crystal & space group & theory & result \\
\hline
MgCoSi & Pnma, orthorhombic & r2SCAN & ε″ (interband, 0.5 eV) 51; ε″ (interband, 0.75 eV) 25; ε″ (interband, 1 eV) 30; ε″ (interband, 1.25 eV) 35; ε″ (interband, 1.5 eV) 26; ε″ (interband, 2 eV) 16 \\
Y₃Pt₄Zn₄ & Immm, orthorhombic & r2SCAN & C44 23.0 GPa; C55 15.0 GPa; C66 63.7 GPa \\
Sr₂Sn₃ & P4/mbm, tetragonal & r2SCAN & ΔE_f -0.63 eV atom⁻¹ \\
Na5CrBr8 & Cmmm & r²SCAN + spin-orbit coupling & Cr orbital magnetic moment (spin quantization axis along b) 0.016 μB; m_orb(Cr) for M ∥ c 0.012 μB \\